{"formula": "Ag2HfGeO5", "sg": "No. 33", "xc": "r²SCAN", "heat of formation [eV/atom]": -1.89}
{"formula": "SiF4", "sg": "No. 60", "xc": "r²SCAN", "heat of formation [eV/atom]": -3.38}
{"formula": "Sc2WN4", "sg": "P-3m1", "xc": "r²SCAN", "heat of formation [eV/atom]": -1.37}
{"formula": "PtIn2Se5", "sg": "No. 166", "xc": "r2SCAN+rVV10", "heat of formation [eV/atom]": -0.53}
{"formula": "Fr2BiCu3F11", "sg": "No. 8", "xc": "r2SCAN+U", "heat of formation [eV/atom]": -2.30}
{"formula": "Mn2VS4", "sg": "No. 2", "xc": "r²SCAN", "heat of formation [eV/atom]": -1.07}
{"formula": "Ga6Bi", "sg": "No. 166", "xc": "r²SCAN", "heat of formation [eV/atom]": 0.02}
{"formula": "YCrMoN4", "sg": "No. 10", "xc": "r²SCAN", "heat of formation [eV/atom]": -0.80}
{"formula": "SrInAlO4", "sg": "I4mm", "xc": "r²SCAN", "heat of formation [eV/atom]": -2.56}
{"formula": "BiTi3N3", "sg": "No. 129", "case": "spin polarisation off", "xc": "r²SCAN", "heat of formation [eV/atom]": -1.50}
{"formula": "Fe3Ni3Sb4", "sg": "No. 10", "xc": "r2SCAN+rVV10", "heat of formation [eV/atom]": -0.15}
{"formula": "Ta2O5", "sg": "No. 12", "xc": "r²SCAN", "heat of formation [eV/atom]": -3.08, "measured": "Ta2O5 (phase not stated): formation enthalpy = -489 kcal/mol, or -3.029 eV/atom (298 K)"}
{"formula": "CaRuInGe2", "sg": "P4/nmm", "case": "no spin", "xc": "r²SCAN", "heat of formation [eV/atom]": -0.36}
{"formula": "AgZn2InSe4", "sg": "No. 31", "xc": "r2SCAN+rVV10", "heat of formation [eV/atom]": -0.65}
{"formula": "Nb3Mo2C", "sg": "P21/m", "case": "no spin", "xc": "r²SCAN", "heat of formation [eV/atom]": -0.24}
{"formula": "Al2RhSe5", "sg": "No. 63", "xc": "r2SCAN+rVV10", "heat of formation [eV/atom]": -0.71}